First-principles data

Q: What does GGA-PBE give for the (110) facet of niobium phosphide (NbP) (I41md) (3.5 Å film)?
A: The ⟨dNN⟩ is 2.462 Å, the film thickness t from the outermost nuclear positions is 2.794 Å and the minimum distance between any two atoms is 2.440 Å.

Q: What does GGA-PBEsol give for the (11-20) facet of ordered Cd0.5Zn0.5S (P3m1) (3.9 Å film)?
A: The ⟨dNN⟩ is 2.295 Å, the film thickness t from the outermost nuclear positions is 2.540 Å and the minimum distance between any two atoms is 2.243 Å.

Task: estimate the GGA-PBE result for the (001) facet of CoCrSi2 (P21) (4.6 Å film).
Answer: ⟨dNN⟩ 2.336 Å, film thickness t from the outermost nuclear positions 3.290 Å and minimum distance between any two atoms 2.315 Å

Q: What does DFT-LDA give for the (110) surface of B2 RuAl (Pm-3m) (8.4 Å film)?
A: The ⟨dNN⟩ is 2.544 Å, the film thickness t from the outermost nuclear positions is 6.272 Å and the minimum distance between any two atoms is 2.538 Å.

Q: What does GGA-PBE give for the (10-10) facet of titanium monosulfide (TiS) (P63/mmc) (5.6 Å film)?
A: The ⟨dNN⟩ is 2.425 Å, the film thickness t from the outermost nuclear positions is 4.728 Å and the minimum distance between any two atoms is 2.408 Å.

Task: estimate the GGA-PBEsol result for the (001) facet of CdIn2 (C2/m) (15.2 Å film).
Answer: ⟨dNN⟩ 3.115 Å, film thickness t from the outermost nuclear positions 12.49 Å and minimum distance between any two atoms 3.100 Å

Task: estimate the GGA-PBEsol result for the (001) facet of CaMgO4 (P21/c) (10.3 Å film).
Answer: ⟨dNN⟩ 1.725 Å, film thickness t from the outermost nuclear positions 8.787 Å and minimum distance between any two atoms 1.490 Å

Task: estimate the GGA-PBEsol result for the (010) facet of Ge4Si3C (Cm) (5.6 Å film).
Answer: ⟨dNN⟩ 2.152 Å, film thickness t from the outermost nuclear positions 4.606 Å and minimum distance between any two atoms 1.797 Å

Q: What does GGA-PBEsol give for the (11-20) facet of layered LiMoO2 (R-3m) (5.5 Å film)?
A: The ⟨dNN⟩ is 1.957 Å, the film thickness t from the outermost nuclear positions is 4.194 Å and the minimum distance between any two atoms is 1.896 Å.

Task: estimate the rev-vdW-DF2 result for a sheet of Ge2SSe (P21/m) (2 layers).
Answer: ⟨dNN⟩ 2.481 Å, thickness excluding van der Waals radii 7.813 Å and mean layer spacing 5.257 Å

Q: What does GGA-PBE give for the (11-20) facet of RhCo (P-6m2) (5.3 Å film)?
A: The ⟨dNN⟩ is 2.472 Å, the film thickness t from the outermost nuclear positions is 4.032 Å and the minimum distance between any two atoms is 2.420 Å.

Task: estimate the PBE+D3(BJ) result for a freestanding sheet of TaSnTe4 (P2/m) (2 layers).
Answer: ⟨dNN⟩ 2.813 Å, thickness excluding van der Waals radii 9.902 Å and mean layer spacing 6.386 Å

Task: estimate the GGA-PBE result for the (010) facet of CoNiGe2 (Pmn21) (5.3 Å film).
Answer: ⟨dNN⟩ 2.379 Å, film thickness t from the outermost nuclear positions 4.597 Å and minimum distance between any two atoms 2.366 Å

Q: What does GGA-PBEsol give for the (10-10) facet of InAlO3 (P63/mmc) (8.5 Å film)?
A: The ⟨dNN⟩ is 1.906 Å, the film thickness t from the outermost nuclear positions is 7.662 Å and the minimum distance between any two atoms is 1.752 Å.

Q: What does r2SCAN meta-GGA give for the (001) surface of wilkmanite (Ni3Se4) (C2/m) (15.8 Å film)?
A: The ⟨dNN⟩ is 2.347 Å, the film thickness t from the outermost nuclear positions is 15.24 Å and the minimum distance between any two atoms is 2.248 Å.

Q: What does GGA-PBEsol give for the (110) facet of rock-salt cesium chloride (9.8 Å film)?
A: The ⟨dNN⟩ is 3.328 Å, the film thickness t from the outermost nuclear positions is 7.179 Å and the minimum distance between any two atoms is 3.322 Å.

Q: What does GGA-PBE give for the (110) facet of fluorite cadmium fluoride (Fm-3m) (9.7 Å film)?
A: The ⟨dNN⟩ is 2.330 Å, the film thickness t from the outermost nuclear positions is 7.825 Å and the minimum distance between any two atoms is 2.288 Å.

Q: What does GGA-PBE give for the (001) facet of Ti3CN2 (Immm) (9.1 Å film)?
A: The ⟨dNN⟩ is 2.069 Å, the film thickness t from the outermost nuclear positions is 7.465 Å and the minimum distance between any two atoms is 2.022 Å.

Q: What does GGA-PBEsol give for the (11-20) facet of AgGaSeTe (P3m1) (7.7 Å film)?
A: The ⟨dNN⟩ is 2.491 Å, the film thickness t from the outermost nuclear positions is 7.886 Å and the minimum distance between any two atoms is 2.444 Å.

Q: What does GGA-PBEsol give for the (001) facet of TaW2 (Fmmm) (20.2 Å film)?
A: The ⟨dNN⟩ is 2.719 Å, the film thickness t from the outermost nuclear positions is 17.93 Å and the minimum distance between any two atoms is 2.704 Å.

Task: estimate the r2SCAN meta-GGA result for the (100) surface of Mg5ZnO6 (C2/m) (19.0 Å film).
Answer: ⟨dNN⟩ 2.094 Å, film thickness t from the outermost nuclear positions 16.94 Å and minimum distance between any two atoms 2.077 Å

Q: What does GGA-PBEsol give for the (010) facet of TaW (Cmm2) (9.2 Å film)?
A: The ⟨dNN⟩ is 2.722 Å, the film thickness t from the outermost nuclear positions is 6.905 Å and the minimum distance between any two atoms is 2.676 Å.

Q: What does GGA-PBEsol give for the (100) surface of Cd5S2Se2Te (I-4m2) (4.3 Å film)?
A: The ⟨dNN⟩ is 2.519 Å, the film thickness t from the outermost nuclear positions is 4.412 Å and the minimum distance between any two atoms is 2.439 Å.

Q: What does GGA-PBEsol give for the (001) facet of manganese disulfide (MnS2) (Pa-3) (10.9 Å film)?
A: The ⟨dNN⟩ is 2.225 Å, the film thickness t from the outermost nuclear positions is 9.740 Å and the minimum distance between any two atoms is 2.215 Å.

Q: What does GGA-PBEsol give for the (001) facet of NaO3Cl (P21/m) (6.2 Å film)?
A: The ⟨dNN⟩ is 1.705 Å, the film thickness t from the outermost nuclear positions is 5.201 Å and the minimum distance between any two atoms is 1.478 Å.

Q: What does GGA-PBEsol give for the (11-20) facet of iron palladium (FePd) (R-3m) (4.0 Å film)?
A: The ⟨dNN⟩ is 2.503 Å, the film thickness t from the outermost nuclear positions is 2.671 Å and the minimum distance between any two atoms is 2.297 Å.

Task: estimate the GGA-PBEsol result for the (0001) facet of EuCd2As2 (P-3m1) (21.3 Å film).
Answer: ⟨dNN⟩ 2.747 Å, film thickness t from the outermost nuclear positions 18.85 Å and minimum distance between any two atoms 2.610 Å

Q: What does PBE+D3(BJ) give for a freestanding sheet of ZrPtSe3Te (Cm) (1 layer)?
A: The ⟨dNN⟩ is 2.586 Å, the thickness excluding van der Waals radii is 3.538 Å, the lattice parameter along the a axis is 3.734 Å and the unit cell dimension b is 6.202 Å.

Task: estimate the GGA-PBEsol result for the (110) surface of HfTiO4 (Pmc21) (7.1 Å film).
Answer: ⟨dNN⟩ 1.864 Å, film thickness t from the outermost nuclear positions 5.834 Å and minimum distance between any two atoms 1.777 Å

Q: What does GGA-PBEsol give for the (010) surface of AlBN2 (Cm) (5.3 Å film)?
A: The ⟨dNN⟩ is 1.528 Å, the film thickness t from the outermost nuclear positions is 5.758 Å and the minimum distance between any two atoms is 1.344 Å.

Task: estimate the GGA-PBE result for the (11-20) surface of NiRu (R-3m) (3.9 Å film).
Answer: ⟨dNN⟩ 2.429 Å, film thickness t from the outermost nuclear positions 2.393 Å and minimum distance between any two atoms 2.362 Å

Q: What does GGA-PBE give for the (001) surface of TlCl (Fm-3m) (16.3 Å film)?
A: The ⟨dNN⟩ is 3.142 Å, the film thickness t from the outermost nuclear positions is 12.96 Å and the minimum distance between any two atoms is 3.110 Å.